Calculated properties

Formula; System; Method; Remark; Permeation barrier (highest point on the lowest-barrier path through the glass, relative to the free gas) [eV]; Activation energy for diffusion, from the most stable site to the top of the easiest path through the glass [eV]
amorphous SiO2; one N2 molecule, at one cell's bottleneck, in a ring of 8 Si and 8 O atoms, centred 2.04 Å from the nearest atom of the undisturbed glass, closest contact N to O 2.59 Å; r2SCAN on r2SCAN+rVV10 geometries; "not checked against measurements; a learned potential made the glass"; 1.17; 1.27